First-principles data

Task: estimate the GGA-PBEsol result for CdTe2Zn(11-20) (P3m1) (film 6.6 angstroms in thickness).
Answer: electron affinity 3.55 eV

Task: estimate the r²SCAN result for a Sb atom occupying a Si lattice site in orthorhombic PdSi (1 out of 16) (remark: doubtful: it includes the strain energy of another functional's geometry).
Answer: substitution energy 0.99 eV

Task: estimate the LDA result for CGe2O2 (I-4m2) ((001) biaxial strain ε∥ = -0.5%, ordered-cell indexing).
Answer: theoretical widest gap near the Fermi level 1.313 eV and theoretical gap between filled and empty levels 1.313 eV

Task: estimate the GGA-PBE result for GeS4Si (I-4).
Answer: volume 24.0 Å³/atom

Task: estimate the GGA-PBEsol result for C2InV(11-20) (R3m) (film 5.1 angstroms in thickness).
Answer: mean distance to the nearest neighbour 1.907 Å, distance between the film's outermost nuclei 3.632 Å and shortest distance between two atoms 1.771 Å

Q: What does r2SCAN+D3(BJ) give for B1 ClRb(001) (film 6.5 angstroms in thickness) (remark: doubtful: it includes the strain energy of another functional's geometry)?
A: The surface energy is 0.18 J/m2.

Task: estimate the GGA-PBE result for K substituting for Ba in BaSrTi2O6 (Cm) (1 in 4) (remark: doubtful: it includes the strain energy of another functional's geometry).
Answer: substitution energy 3.98 eV

Q: What does GGA-PBEsol give for AgF2Li(10-10) (R-3m) (film 5.1 angstroms in thickness)?
A: The surface energy is 0.41 J/m2.

Q: What does GGA-PBEsol give for Hf2O6PbSr(100) (I-42m) (film 5.7 angstroms in thickness)?
A: The surface energy is 1.06 J/m2.

Q: What does HSE give for zinc-blende AsGa (F-43m)?
A: The theoretical widest gap near the Fermi level is 1.155 eV and the theoretical gap between filled and empty levels is 1.155 eV.
As measured, it has a band gap of 1.43 eV (bulk).

Q: What does GGA-PBEsol give for a S atom occupying a N lattice site (next to 2 Nb and 4 Ti) in N5NbTi4 (C2/m) (1 out of 15)?
A: The density of states within about 0.4 eV of the Fermi level is 0.443 states/eV per atom.

Task: estimate the GGA-PBE result for Al3BiO6 (R3).
Answer: formation energy -2.39 eV/atom

Task: estimate the GGA-PBEsol result for the (11-20) surface of CsRbSnF6 (P3m1) (9.3 Å film).
Answer: ionization energy 8.16 eV

Task: estimate the GGA-PBEsol result for wurtzite AlN(10-10) (film 8.1 angstroms in thickness).
Answer: ionization energy 5.72 eV
Experiment gives AlN (P63mc) an ionisation energy of 9.5 eV (air-exposed epitaxial film, unchanged after sputter and anneal, synchrotron ARUPS).

Q: What does r²SCAN give for matlockite-type BaClF?
A: The mean electron effective mass is 0.56 m_e.

Task: estimate the GGA-PBE result for HfO4Ti(100) (I-4m2) (film 3.9 angstroms in thickness).
Answer: ionization energy 7.22 eV